According to rev-vdW-DF2 on r²SCAN+rVV10 geometries, the reaction Si-O + HBr → Si-Br + H-O of one molecule with one Si-O bond in porous OSG (SiCOH) with CH3/Si = 2/3 (Si27C18O45H54 cell) (minimum over the sampled bonds of this type) (remark: the same calculation in r2SCAN+rVV10 missed its lab check on reaction energies; the glass is a bond-switching model) has a reaction energy (from the free gas and the empty glass, negative if favourable) of -0.21 eV.
According to r²SCAN+rVV10, the reaction C6H11O* + H2 → C6H12O + H* at a full inhibitor layer of 3-hexyne (bound by hexyne + H* → C6H11*; 2.5 per nm²) on amorphous HfO2 with 6.7 OH per nm² (1.19 nm² cell) (remark: one patch of a glass that a learned potential made; the reference surface relaxed to a lower form) has a Bader charge of the reacting Hf atom at the transition state of 2.68 e and a Bader charge of the reacting O atom at the transition state of -1.24 e.
According to GGA-PBEsol, Li2RhAl (F-43m) (remark: not checked against measurements) has a Fermi surface area summed over both spins of 32.2 Å⁻², a mean Fermi velocity of 8.39 ×10⁵ m/s and a density of states at the Fermi level of 0.318 states/(eV atom).
According to harmonic transition-state theory on rev-vdW-DF2, CH3CH(CH3)CH3* formation via Ta(CH3CH(CH2)CH3)(CH3)3Cl* + H* → Ta(CH3)3Cl* + CH3CH(CH3)CH3* on the Al3Ta(110) surface terminated by aluminum (remark: this method missed its lab check on barriers) has a log10 of the backward rate constant in s⁻¹ (300 °C, per site at unit coverages) of -9.3.